When a surface Ir atom (bonded to 9 Ir, and to C and Co of the adsorbate; 1.1 Å below the adsorbate-free surface's top heavy atom; one of 2 alike) beside reacted dicobalt hexacarbonyl tert-butylacetylene (split into C10H10Co2O4 (on Ir), CO (on Ir and O) and CO2 (with O from the slab, with no bond to the surface)) on O-covered Ir(111) (0.25 ML, fcc sites, 2×2) (at a coverage of 0.98/nm²) is calculated with PBEsol ΔSCF on r²SCAN+rVV10 geometries (remark: its lab check passed, but had no case like this; other products may be lower), the Ir 4f7/2 core-level binding energy (CLBE, Fermi-level reference, aligned to one measured peak) is 60.65 eV and the Ir 4f7/2 binding energy shift relative to the substrate peak is -0.16 eV.